| compound | space group | theory | result |
|---|---|---|---|
| B2 Ca1 Co2 N1 | I4/mmm, No. 139 | r²SCAN | magnetic moment per atom 0.0 μB per atom |
| Al1 Ca1 O6 Te1 | P-31c, No. 163 | r²SCAN | calcium 3d density of states at the Fermi energy per eV per calcium atom 0.043; aluminum 3p density of states at the Fermi energy per eV per aluminum atom 0.007; tellurium 5s density of states at the Fermi energy per eV per tellurium atom 0.001; tellurium 5p density of states at the Fermi energy per eV per tellurium atom 0.010; oxygen 2p density of states at the Fermi energy per eV per oxygen atom 0.80 |
| Ga1 Ir1 Pd1 Sn1 Sr1 | P4/nmm, No. 129 | r²SCAN | ħω_p 4.25 eV; √⟨v_F²⟩ 5.63 ×10⁵ m/s; figure of merit ρ0λ 16.6 ×10⁻¹⁶ Ω m²; minimum plasma frequency 3.27 eV; ħω_p (max) 4.66 eV; ρ × λ (best axis) 14.0 ×10⁻¹⁶ Ω m² |
| Ca3 N6 Np2 Pu1 | C2/m, No. 12 | r²SCAN | absolute local spin moment on Np including SOC 2.42 Bohr magnetons; absolute local spin moment on Pu including SOC 3.71 Bohr magnetons; absolute local spin moment on N including SOC 0.14 Bohr magnetons; total spin magnetic moment with spin-orbit coupling 9.58 μB per formula unit |
| Cl8 Li2 Mn1 Sn1 | P2/m, No. 10 | HSE | computed band gap Eg 2.7 eV |
| Pd1 Rh2 Sc4 | R-3m, No. 166 | r²SCAN | real part ε1 of the complex permittivity for 633 nm light -2.1; imaginary part of the dielectric constant at a wavelength of 633 nm 16 |
| Al1 B1 Ba1 O4 | Cm, No. 8 | r²SCAN | average atomic basin volume of barium from Bader analysis 24.6 Å³; average atomic basin volume of aluminum from Bader analysis 3.5 Å³; average atomic basin volume of boron from Bader analysis 1.1 Å³; average atomic basin volume of oxygen from Bader analysis 15.9 Å³ |
| Ag3 Ge1 Te4 | I-42m, No. 121 | r²SCAN+rVV10 | V/N 31 Å3/atom |
| B4 Fe1 Hf1 | Cmmm, No. 65 | r²SCAN | shortest B–B distance 1.68 Å; shortest Fe–B distance 2.14 Å; shortest Hf–B distance 2.48 Å |
| Cl4 Cr1 In2 | I4/mmm, No. 139 | r²SCAN+U+rVV10 | average atomic basin volume of indium from Bader analysis 31.0 Å³; average atomic basin volume of chromium from Bader analysis 10.7 Å³; average atomic basin volume of chlorine from Bader analysis 28.9 Å³ |
| Mg14CoZn | Amm2 | r²SCAN | cobalt site moment 1.81 Bohr magnetons |
| ordered SrPt3Sn0.5Si0.5 | C2/m, No. 12 | r²SCAN | spectral reflectance R(λ) at 450 nm 53 %; spectral reflectance R(λ) at 550 nm 52 %; spectral reflectance R(λ) at 633 nm 54 %; spectral reflectance R(λ) at 650 nm 54 % |